First-principles data

## InAlPAs [R3m], +2.25% shear strain between [1-100] and [0001]
DFT-PBE results
lowest zone-centre optic mode frequency (negative when imaginary): 69.21 cm-1

## MgGeN2 [P-6m2]
PET-OMat-S (machine-learned potential) results
lowest zone-centre optic mode frequency (negative when imaginary): -82.90 cm-1

## tetragonal LiFe2ZnAs2 [P4mm]
DFT-PBE results
lowest zone-centre optic mode frequency (negative when imaginary): 115.7 cm-1

## HfGeO4 [P-421m], +1.2% biaxial strain in the (001) plane
DFT-PBEsol results
lowest zone-centre optic mode frequency (negative when imaginary): 99.57 cm-1
⟨ε_∞⟩: 4.731
direction-averaged n(0): 2.175
double refraction (n_e − n_o): 0.117

## α-Zr [P63/mmc], +1% strain applied along the [0001] axis
DFT-PBE results
lowest zone-centre optic mode frequency (negative when imaginary): 74.73 cm-1

## R8 Si, ε_biax = +2% in the (0001) plane
DFT (LDA) results
lowest zone-centre optic mode frequency (negative when imaginary): 132.4 cm-1

## hexagonal AgCuAl2 [P-6m2], under biaxial strain of -1.5% in the (0001) plane, other dimensions fixed
PET-MAD-S 1.6 (machine-learned potential) results
lowest zone-centre optic mode frequency (negative when imaginary): 69.01 cm-1

## rutile SnO2 [P42/mnm], +1.5% strain applied along the [001] axis
DFT-PBE results
lowest zone-centre optic mode frequency (negative when imaginary): 110.5 cm-1

## tetragonal ordered Al0.5Ga0.5P [P-4m2], -1.5% strain applied along the [110] axis
DFT-PBEsol results
lowest zone-centre optic mode frequency (negative when imaginary): 114.8 cm-1

## L12 Pd3Au
EAM (force field) results
lowest zone-centre optic mode frequency (negative when imaginary): 111.1 cm-1

## tetragonal NbAs [I41md]
DFT-PBE results
lowest zone-centre optic mode frequency (negative when imaginary): 141.3 cm-1

## B1 LiCl, ε_biax = +2% in the (001) plane
r2SCAN+D3(BJ) results
remark: doubtful
lowest zone-centre optic mode frequency (negative when imaginary): 156.8 cm-1

## rhombohedral ordered Mg0.6Zn0.4O [R-3m]
rigid-ion Morse (force field) results
lowest zone-centre optic mode frequency (negative when imaginary): 98.71 cm-1

## CO2 [P6222]
r2SCAN+D3(BJ) results
lowest zone-centre optic mode frequency (negative when imaginary): -263.5 cm-1
⟨ε_∞⟩: 3.155
direction-averaged n(0): 1.776
double refraction (n_e − n_o): 0.002
measured: CO2 (cubic): refractive index 1.4 (at 589 nm, solid CO2)

## In3Al5N8 [Pm]
DFT-PBEsol results
lowest zone-centre optic mode frequency (negative when imaginary): 78.84 cm-1
⟨ε_∞⟩: 5.696
direction-averaged n(0): 2.387

## LiAlBr4 [Cmmm]
PBE+D3(BJ) results
lowest zone-centre optic mode frequency (negative when imaginary): -56.28 cm-1
⟨ε_∞⟩: 3.891
direction-averaged n(0): 1.973

## trigonal Ru2NiCu3 [P-3m1]
MACE-MPA-0 (machine-learned potential) results
lowest zone-centre optic mode frequency (negative when imaginary): 63.10 cm-1

## MnPtPdNi [Pmmm]
PET-OMat-S (machine-learned potential) results
lowest zone-centre optic mode frequency (negative when imaginary): 119.8 cm-1

## ScGaO3 [Cm], on the lattice of InGaO3
DFT-r2SCAN results
lowest zone-centre optic mode frequency (negative when imaginary): 60.96 cm-1

## cinnabar (HgS) [P3221], -2.25% biaxial strain in the (10-10) plane
PBE+D3(BJ) results
lowest zone-centre optic mode frequency (negative when imaginary): 35.31 cm-1

## trigonal Se [P3221], ε_biax = -1.2% in the (0001) plane
PBE+D3(BJ) results
lowest zone-centre optic mode frequency (negative when imaginary): 128.3 cm-1

## hexagonal ordered AlSe0.5S0.5 [P-6m2], ε_biax = +0.75% in the (0001) plane
PBE+D3(BJ) results
lowest zone-centre optic mode frequency (negative when imaginary): 25.45 cm-1
⟨ε_∞⟩: 6.363

## orthorhombic ordered Sn0.2Si0.8C [Imm2]
MACE-MPA-0 (machine-learned potential) results
lowest zone-centre optic mode frequency (negative when imaginary): 141.7 cm-1

## tetragonal FeAuGa2 [P4/mmm]
SevenNet-l3i5 (machine-learned potential) results
lowest zone-centre optic mode frequency (negative when imaginary): -46.40 cm-1

## trigonal ordered ZnSe0.5Te0.5 [P3m1], under biaxial strain of +1.5% in the (11-20) plane, other dimensions fixed
DFT-PBE results
lowest zone-centre optic mode frequency (negative when imaginary): 47.09 cm-1

## beta-Mg3As2 [P-3m1]
DFT-PBEsol results
lowest zone-centre optic mode frequency (negative when imaginary): 109.4 cm-1

## wurtzite InSb, -1.5% strain applied along the [1-100] axis
DFT (LDA) results
remark: doubtful: differences from other cells or methods may come from unequal k-meshes, smearings or other settings
lowest zone-centre optic mode frequency (negative when imaginary): 29.61 cm-1

## monoclinic Ta2Br [C2/m]
DFT-PBEsol results
lowest zone-centre optic mode frequency (negative when imaginary): -43.52 cm-1

## Na2Hf3Cl8 [R3m]
PET-MAD-S 1.6 (machine-learned potential) results
lowest zone-centre optic mode frequency (negative when imaginary): 84.07 cm-1

## hexagonal ZrN [P63/mmc], ε_biax = +0.75% in the (10-10) plane
PET-OMat-S (machine-learned potential) results
lowest zone-centre optic mode frequency (negative when imaginary): 159.7 cm-1

## zincblende HfC, -1.2% strain applied along the [111] axis
SevenNet-l3i5+D3(BJ) (machine-learned potential) results
lowest zone-centre optic mode frequency (negative when imaginary): 484.1 cm-1

## tetragonal Hf3BC2 [I4/mmm]
DFT-PBE results
lowest zone-centre optic mode frequency (negative when imaginary): 123.0 cm-1